formula; system; theory; remark; result
the reaction Rh(C2H4)* → Rh* + C2H4* on Al/Rh-terminated RhAl(110); -; optB88-vdW//rev-vdW-DF2; this method puts whole depositions too far uphill; reaction energy relative to isolated adsorbed species, without coadsorbate interactions 0.32 eV
bare RuAl (110) substrate; "surface Ru atom (bonded to H, 6 Al and 4 Ru, and to Si of the adsorbate; 0.1 Å above the adsorbate-free surface's top heavy atom; one of 2 alike) beside reacted SiH2(NMe2)2 (split into C4H12N2Si (on Al and Ru) and 2 × H (on Ru)), at a coverage of 1.00/nm²"; RPBE ΔSCF on r2SCAN+rVV10 geometries; "its lab check passed, but had no case like this; other products may be lower"; ΔEB(Ru 3d5/2) relative to the substrate line 0.23 eV
monoclinic hafnia; point defect Hg_{Hf}, spin state with total moment 1 μB for defect charge -3 and 0 μB for defect charge -4, metastable form of the defect at charge -4; HISS; "one charge is never the lowest (negative U); this method missed its lab check"; "E(3-/4-) - E_VBM 5.77 eV; E_CBM - E(3-/4-) 0.80 eV"
gaseous RuF2Cl; name: chlorodifluororuthenium; PBE0-D3(BJ)//ωB97X-D3(BJ); "not checked against measurements; a ground state's spin is unsure"; IE_ad 10.20 eV